Calculated properties

Tm3PbGe (Pm-3m) by PBEsol → net magnetic moment 0.89 μB per atom
HfNi6As (P4/mmm) by r2SCAN → density of states within about 0.2 eV of the Fermi level 0.467 states/eV per atom
TiCu4 (I4/m), +3% biaxial strain in the (001) plane by EAM (force field) → energy relative to the unstrained cell 2.217 meV/atom, mean in-plane stress, positive in tension 0.299 GPa
face-centered cubic Rh, +2.4% uniaxial deformation along [111], cell otherwise fixed by GFN1-xTB (tight binding) → energy relative to the unstrained cell 8.287 meV/atom, uniaxial stress, positive in tension 6.787 GPa
BeZn3TeS3 (Amm2) by PBEsol0 → onset of strong absorption (10 per μm) 4.720 eV, reflectance at 589 nm 16.88 %, refractive index at 589 nm 2.395, extinction coefficient at 589 nm 0.000, refractive index at 193 nm 3.327, extinction coefficient at 193 nm 1.335
AgAlSiTe2Se2 (C2), C2 order with 100% unlike pairs by r2SCAN → volume 28.0 Å³ per atom
TiRuNi2Ge2 (P4mm) by PBEsol → formation energy -0.39 eV per atom
PdNb2Se6 (C2/m) by rev-vdW-DF2 → volume 21.6 Å³ per atom